Computed values

scandium manganese palladium germanide Sc3Mn2PdGe3 (No. 38) by MACE-MPA-0 (machine-learned potential) (remark: not the ground state) -> bulk modulus 83 GPa
ScHfN2 (R-3m) by PET-OMat-S (machine-learned potential) -> lowest optical phonon at the zone centre (negative if imaginary) 173.1 cm⁻¹
Sn3Si4C3 (No. 1), Ge atom occupying a C lattice site (site 3 of 3), 1 out of 9 by HSE06 -> density of states within about 0.4 eV of the Fermi level 0.108 states/eV per atom
Cd2SnSiAs4 (I-4), (100) surface, 9.0 Å film by r2SCAN -> electron affinity 4.17 eV